According to r2SCAN+rVV10, TiP2Se2S4 in #43 has a density of 2.80 g/cm³, an energy above competing phases of 6 meV/atom and a cohesive energy of 3.92 eV/atom.
At the r²SCAN level, CuTi2Sb3 in #115 shows a density of 7.35 g/cm³, an energy above competing phases of 71 meV/atom, a cohesive energy of 3.81 eV/atom and a states at Fermi level of 0.61 per eV per atom.
At the Boltzmann equation in PET-OMat, on a structure that the potential relaxed and DFT didn't level, Ce2N2Te in #139 (temperature: 300) shows a mean lattice thermal conductivity at 300 K by the Boltzmann equation in a learned potential of 8.68 W/(m K), a lattice thermal conductivity in its best direction at 300 K by the Boltzmann equation in a learned potential of 11.81 W/(m K), a lattice thermal conductivity in its worst direction at 300 K by the Boltzmann equation in a learned potential of 2.43 W/(m K), a ratio of the best direction's lattice thermal conductivity to the worst's at 300 K by the Boltzmann equation in a learned potential of 4.87, a mean lattice thermal conductivity with one isotope of each element at 300 K by the Boltzmann equation in a learned potential of 8.85 W/(m K) and a mean width of the phonons, as a share of their frequency, at 300 K by the Boltzmann equation in a learned potential of 1.5 %.
According to r²SCAN, HfSrCs2O4 in #20 has a formation energy of -2.70 eV/atom.
At the r2SCAN+D4 level, (HF)3(NF3) in R-3 shows a net magnetic moment of 0.00 μB/atom.
At the HSE level, Zn12Sb2S15 in #8 shows a calculated least direct gap of 2.43 eV and a calculated band gap with spin-orbit coupling of 2.20 eV.
At the r2SCAN+rVV10 level, BeN3Cl in #13 shows a volume of 14.4 Å³/atom.
At the GGA-PBEsol level, Al2Pt3K in #191 shows a resistivity at 300 K of a square wire 8 nm wide of 8.8 μΩ cm.
According to r2SCAN+D4, AlSiCN in #156 has a density-of-states mass of the electrons of 1.02 mₑ, an electrons' least distance to the next band, among the states near their edge of 0.83 eV, an electron mass in the lightest direction of 0.42 mₑ, an electron mass in the heaviest direction of 0.48 mₑ, an electrons' distance to the next band at their edge of 4.77 eV and a density-of-states mass of the holes of 2.23 mₑ.
According to r²SCAN, K2TeF6 in #147 has a volume of 16.3 Å³/atom.
At the r2SCAN+D4 level, AgI-IV shows a calculated excess of a free layer's least direct gap over its band gap of 0.00 eV, a depth of a free layer's highest filled level below the vacuum's of 5.96 eV, a step in the vacuum level across a free layer of 0.00 eV, a calculated excess of a free layer's band gap over the crystal's of 0.71 eV and a net moment of a free layer of 0 μB per nm².
At the r2SCAN+rVV10 level, Li2Tl2SiSe4 in Ibam shows a formation energy of -0.85 eV/atom.
At the HSE level, sulvanite-type TaCu3Se4 shows a calculated least direct gap of 3.09 eV, a density of 6.01 g/cm³ and an energy above competing phases of -127 meV/atom.
According to HSE, RhRb3F6 in #225 has a calculated band gap of 4.79 eV.
According to the Bethe-Salpeter equation (on r2SCAN's bands), TaCsSeF4 in #40 has a binding energy of the lowest singlet exciton by the Bethe-Salpeter equation of 1.400 eV, a height of the first bright exciton above the lowest singlet of 0.000 meV, a separation of the lowest singlet from the first that isn't dark of 0.000 meV, a total oscillator strength of the first bright exciton of 1.39 per nm³, a best-polarised oscillator strength of the first bright exciton of 4.2 per nm³ and a height of the lowest singlet exciton above the lowest triplet of 137.7 meV.
According to HSE, CoSbTe in #198 has a calculated band gap of 0.85 eV.